Crystal, Space group, Method, Result
NZP-type RbTi2P3O12, -, r²SCAN, hole mass (in the ab plane) 2.6 m_e; hole mass (along c) 6.0 m_e
orthorhombic Pd2RbF5, "Imma, No. 74", r²SCAN, hole mass (along a) 0.46 m_e; hole mass (along c) 12 m_e; hole mass (along b) 18 m_e
monoclinic V4O9, "C2/m, No. 12", r2SCAN+U, hole mass (along a) 3.4 m_e; hole mass (along b) 19 m_e
trigonal ThPb2Ba3O9, "P-3m1, No. 164", r²SCAN, hole mass (in the ab plane) 0.78 m_e; hole mass (along c) 0.81 m_e
Cs2Cu2ZrSe4, C222, r2SCAN+rVV10, hole mass (along b) 1.5 m_e; hole mass (along a) 4.7 m_e; hole mass (along c) 11 m_e
trigonal Nb2SnBa3O9, "P-3m1, No. 164", r²SCAN, hole mass (in the ab plane) 0.60 m_e; hole mass (along c) 0.57 m_e
V7Sb3O24, P1, r2SCAN+U, hole mass (at 13° from [1−10]) 27 m_e; hole mass (at 7° from [110]) 35 m_e
tetragonal TaCrScO6, "P42nm, No. 102", r2SCAN+U, hole mass (in the ab plane) 1.8 m_e; hole mass (along c) 3.0 m_e